r²SCAN+U gives ditungsten trioxide (R-3c) an E_form of -1.40 eV/atom.